{"compound": "amorphous InGaZnO4 quenched at 270 K/ps", "system": "Ga atom (bonded to 4 O; 2.96 Å from the defect) at an O vacancy holding one H (charge +1; as H on metal; the missing O was bonded to 2 In and 1 Zn; nearest metals Zn at 1.9 Å, In at 2.1 Å, In at 2.3 Å, Ga at 3.2 Å and Ga at 3.3 Å)", "method": "r²SCAN", "remark": "not checked against measurements; a learned potential made the glass; without the cell's charged background, about 0.2 eV higher per unit of positive charge; with the core hole its sign may differ", "initial-state Ga 1s core-level shift (CLS) from the mean Ga binding energy in the defect-free film [eV]": 0.08, "initial-state Ga 1s core-level binding energy shift relative to the same atom in the defect-free structure [eV]": 0.09}